Compound	Space group	Functional	Polycrystalline transverse sound velocity [km/s]	Debye temperature from elastic wave velocities [K]
Sr3AlGaAs4	C2	PET-OMAD-S+D3(BJ) (machine-learned potential)	2.449	276.4